DFT results

S₃Se₃VZr₂ (P1)
functional: r²SCAN
remark: doubtful: it includes the strain energy of another functional's geometry
formation energy referenced to the P3̄1m phases of VZr₂S₆ and VZr₂Se₆: -2.976 meV/atom